Simulation summary

Crystal, Symmetry, System, Functional, Remark, Result
beta-Ga2O3, C2/m, "N on O's site next to N on O's site, in its lowest form at each charge", HSE06, the pair may not be bound; not checked against measurements, "minimum principal component of the elastic dipole tensor, charge state -2, Fermi level at the valence band maximum (positive for expansion) 7.9 eV; intermediate principal value of the elastic dipole tensor (positive = expansive) for charge state -2, Fermi level at the VBM 8.1 eV; largest eigenvalue of the defect force-dipole tensor at charge -2, with the Fermi level at the valence band edge (positive when the defect expands the lattice) 10.3 eV"
elemental silicon, -, "chromium at an interstitial site adjacent to a substitutional boron dopant, lowest-energy configuration for each charge state", HSE06, -, "minimum principal component of the elastic dipole tensor, charge state +1, Fermi level at the valence band maximum (positive for expansion) -7.9 eV; intermediate principal value of the elastic dipole tensor (positive = expansive) for charge state +1, Fermi level at the VBM -4.4 eV; largest eigenvalue of the defect force-dipole tensor at charge +1, with the Fermi level at the valence band edge (positive when the defect expands the lattice) -2.8 eV"
cubic diamond (carbon), -, "substitutional silicon dopant adjacent to a substitutional nitrogen dopant, lowest-energy configuration for each charge state", r²SCAN, -, "minimum principal component of the elastic dipole tensor, charge state -1, Fermi level at the valence band maximum (positive for expansion) 8.4 eV; intermediate principal value of the elastic dipole tensor (positive = expansive) for charge state -1, Fermi level at the VBM 24.6 eV; largest eigenvalue of the defect force-dipole tensor at charge -1, with the Fermi level at the valence band edge (positive when the defect expands the lattice) 57.5 eV"
hafnium dioxide, Pca2_1, "hafnium vacancy adjacent to fluorine substituting for oxygen, lowest-energy configuration for each charge state", DD-r2SCAN, not checked against measurements, "minimum principal component of the elastic dipole tensor, charge state -1, Fermi level at the valence band maximum (positive for expansion) -1.9 eV; intermediate principal value of the elastic dipole tensor (positive = expansive) for charge state -1, Fermi level at the VBM 7.7 eV; largest eigenvalue of the defect force-dipole tensor at charge -1, with the Fermi level at the valence band edge (positive when the defect expands the lattice) 15.1 eV"
indium gallium zinc oxide, P2/m, "fluorine at an interstitial site adjacent to tungsten substituting for indium, cations ordered, energetically most favourable configuration at each charge", DD-r2SCAN, the supercell may bias an open shell's anisotropy; not checked against measurements, "minimum principal component of the elastic dipole tensor, charge state +1, Fermi level at the valence band maximum (positive for expansion) 4.2 eV; intermediate principal value of the elastic dipole tensor (positive = expansive) for charge state +1, Fermi level at the VBM 4.5 eV; largest eigenvalue of the defect force-dipole tensor at charge +1, with the Fermi level at the valence band edge (positive when the defect expands the lattice) 14.2 eV"
α-aluminium oxide, R-3c, "oxygen vacancy adjacent to magnesium substituting for aluminum, lowest-energy configuration for each charge state", HSE06, the supercell may bias an open shell's anisotropy; not checked against measurements, minimum principal component of the elastic dipole tensor for q = 0 (positive = expansive) 3.7 eV; intermediate eigenvalue of the elastic dipole tensor in charge state 0 (positive for lattice expansion) 5.0 eV; maximum eigenvalue of the elastic dipole tensor P_ij for q = 0 (positive = expansive) 8.2 eV
4H-carborundum, -, "nickel substituting for silicon, lowest-energy configuration for each charge state", HSE06, not checked against measurements, minimum principal component of the elastic dipole tensor for q = 0 (positive = expansive) -2.5 eV; intermediate eigenvalue of the elastic dipole tensor in charge state 0 (positive for lattice expansion) 5.0 eV; maximum eigenvalue of the elastic dipole tensor P_ij for q = 0 (positive = expansive) 5.6 eV
β-trisilicon tetranitride, P6_3/m, "palladium substituting for silicon, lowest-energy configuration for each charge state", r²SCAN, the spin is unsure; the supercell may bias an open shell's anisotropy; not checked against measurements, "minimum principal component of the elastic dipole tensor, charge state -1, Fermi level at the valence band maximum (positive for expansion) 14.1 eV; intermediate principal value of the elastic dipole tensor (positive = expansive) for charge state -1, Fermi level at the VBM 21.6 eV; largest eigenvalue of the defect force-dipole tensor at charge -1, with the Fermi level at the valence band edge (positive when the defect expands the lattice) 21.7 eV"
m-zirconium oxide, -, "fluorine at an interstitial site adjacent to fluorine substituting for oxygen, lowest-energy configuration for each charge state", DD-r2SCAN, the supercell may bias an open shell's anisotropy; not checked against measurements, "minimum principal component of the elastic dipole tensor, charge state -1, Fermi level at the valence band maximum (positive for expansion) 1.2 eV; intermediate principal value of the elastic dipole tensor (positive = expansive) for charge state -1, Fermi level at the VBM 3.2 eV; largest eigenvalue of the defect force-dipole tensor at charge -1, with the Fermi level at the valence band edge (positive when the defect expands the lattice) 6.6 eV"
alpha-quartz SiO2, P3221, "interstitial Ag, in its lowest form at each charge", HSE06, a doubtful state; not checked against measurements, "minimum principal component of the elastic dipole tensor, charge state -1, Fermi level at the valence band maximum (positive for expansion) 5.4 eV; intermediate principal value of the elastic dipole tensor (positive = expansive) for charge state -1, Fermi level at the VBM 8.8 eV; largest eigenvalue of the defect force-dipole tensor at charge -1, with the Fermi level at the valence band edge (positive when the defect expands the lattice) 16.3 eV"
theta-TaN, P-6m2, Fe on Ta's site, r²SCAN, not checked against measurements, lowest eigenvalue of the elastic dipole tensor (positive for lattice expansion) -11.7 eV; median of the three elastic dipole tensor eigenvalues (positive when the crystal tends to expand) -3.6 eV; maximum eigenvalue of the elastic dipole tensor P_ij (positive = expansive) -3.6 eV
bixbyite indium sesquioxide, -, "nitrogen substituting for oxygen adjacent to fluorine substituting for oxygen, lowest-energy configuration for each charge state", r²SCAN, not checked against measurements, minimum principal component of the elastic dipole tensor for q = 0 (positive = expansive) 3.2 eV; intermediate eigenvalue of the elastic dipole tensor in charge state 0 (positive for lattice expansion) 4.3 eV; maximum eigenvalue of the elastic dipole tensor P_ij for q = 0 (positive = expansive) 5.2 eV
anatase titania, -, "nitrogen substituting for oxygen adjacent to nitrogen substituting for oxygen, lowest-energy configuration for each charge state", r²SCAN, not checked against measurements, "minimum principal component of the elastic dipole tensor, charge state +2, Fermi level at the valence band maximum (positive for expansion) 7.3 eV; intermediate principal value of the elastic dipole tensor (positive = expansive) for charge state +2, Fermi level at the VBM 14.4 eV; largest eigenvalue of the defect force-dipole tensor at charge +2, with the Fermi level at the valence band edge (positive when the defect expands the lattice) 21.1 eV"
wurtzite GaN, P63mc, "Ge on Ga's site, in its lowest form at each charge", HSE06, not checked against measurements, "minimum principal component of the elastic dipole tensor, charge state +1, Fermi level at the valence band maximum (positive for expansion) -2.6 eV; intermediate principal value of the elastic dipole tensor (positive = expansive) for charge state +1, Fermi level at the VBM -0.2 eV; largest eigenvalue of the defect force-dipole tensor at charge +1, with the Fermi level at the valence band edge (positive when the defect expands the lattice) -0.2 eV"
indium(III) phosphide, -, "phosphorus-on-indium antisite adjacent to oxygen substituting for phosphorus, lowest-energy configuration for each charge state", DD-r2SCAN, -, "minimum principal component of the elastic dipole tensor, charge state +3, Fermi level at the valence band maximum (positive for expansion) -1.2 eV; intermediate principal value of the elastic dipole tensor (positive = expansive) for charge state +3, Fermi level at the VBM -1.2 eV; largest eigenvalue of the defect force-dipole tensor at charge +3, with the Fermi level at the valence band edge (positive when the defect expands the lattice) 5.7 eV"
hafnium zirconate, Pc, "beryllium at an interstitial site, ordered alloy, lowest-energy configuration along the migration path", r²SCAN, a rival form or path lies close; not checked against measurements, "minimum principal component of the elastic dipole tensor, charge state +2, Fermi level at the valence band maximum (positive for expansion) -4.2 eV; intermediate principal value of the elastic dipole tensor (positive = expansive) for charge state +2, Fermi level at the VBM 5.1 eV; largest eigenvalue of the defect force-dipole tensor at charge +2, with the Fermi level at the valence band edge (positive when the defect expands the lattice) 14.8 eV"
aluminium nitride, -, "calcium substituting for aluminum, lowest-energy configuration for each charge state", r²SCAN, not checked against measurements, "minimum principal component of the elastic dipole tensor, charge state +1, Fermi level at the valence band maximum (positive for expansion) 14.0 eV; intermediate principal value of the elastic dipole tensor (positive = expansive) for charge state +1, Fermi level at the VBM 14.1 eV; largest eigenvalue of the defect force-dipole tensor at charge +1, with the Fermi level at the valence band edge (positive when the defect expands the lattice) 19.7 eV"
gallium(III) phosphide, -, "tungsten substituting for gallium, lowest-energy configuration for each charge state", DD-r2SCAN, not checked against measurements, minimum principal component of the elastic dipole tensor for q = 0 (positive = expansive) 1.0 eV; intermediate eigenvalue of the elastic dipole tensor in charge state 0 (positive for lattice expansion) 1.0 eV; maximum eigenvalue of the elastic dipole tensor P_ij for q = 0 (positive = expansive) 2.5 eV
C16 copper dialuminide, -, chromium substituting for aluminum, r²SCAN, not checked against measurements, lowest eigenvalue of the elastic dipole tensor (positive for lattice expansion) -2.4 eV; median of the three elastic dipole tensor eigenvalues (positive when the crystal tends to expand) -0.7 eV; maximum eigenvalue of the elastic dipole tensor P_ij (positive = expansive) 1.3 eV
disilicon dinitride oxide, Cmc2_1, "hydrogen at an interstitial site adjacent to hydrogen at an interstitial site, lowest-energy configuration for each charge state", r²SCAN, the pair may not be bound; not checked against measurements, "minimum principal component of the elastic dipole tensor, charge state +2, Fermi level at the valence band maximum (positive for expansion) -5.9 eV; intermediate principal value of the elastic dipole tensor (positive = expansive) for charge state +2, Fermi level at the VBM -5.8 eV; largest eigenvalue of the defect force-dipole tensor at charge +2, with the Fermi level at the valence band edge (positive when the defect expands the lattice) -4.2 eV"
hexagonal lanthanum(III) oxide, -, "titanium substituting for lanthanum, lowest-energy configuration for each charge state", r²SCAN, not checked against measurements, "minimum principal component of the elastic dipole tensor, charge state +1, Fermi level at the valence band maximum (positive for expansion) -7.7 eV; intermediate principal value of the elastic dipole tensor (positive = expansive) for charge state +1, Fermi level at the VBM -7.7 eV; largest eigenvalue of the defect force-dipole tensor at charge +1, with the Fermi level at the valence band edge (positive when the defect expands the lattice) 3.4 eV"
rutile germanium oxide, P4_2/mnm, "aluminum substituting for germanium, lowest-energy configuration for each charge state", HSE06, the supercell may bias an open shell's anisotropy; not checked against measurements, minimum principal component of the elastic dipole tensor for q = 0 (positive = expansive) -1.0 eV; intermediate eigenvalue of the elastic dipole tensor in charge state 0 (positive for lattice expansion) 0.5 eV; maximum eigenvalue of the elastic dipole tensor P_ij for q = 0 (positive = expansive) 3.5 eV
C54 titanium disilicide, -, tin substituting for silicon, GGA-PBEsol, not checked against measurements, lowest eigenvalue of the elastic dipole tensor (positive for lattice expansion) 8.4 eV; median of the three elastic dipole tensor eigenvalues (positive when the crystal tends to expand) 10.0 eV; maximum eigenvalue of the elastic dipole tensor P_ij (positive = expansive) 10.3 eV
HfSiO4, I41/amd, "Si on Hf's site, in its lowest form at each charge", DD-r2SCAN, not checked against measurements, minimum principal component of the elastic dipole tensor for q = 0 (positive = expansive) -20.9 eV; intermediate eigenvalue of the elastic dipole tensor in charge state 0 (positive for lattice expansion) -18.4 eV; maximum eigenvalue of the elastic dipole tensor P_ij for q = 0 (positive = expansive) 1.5 eV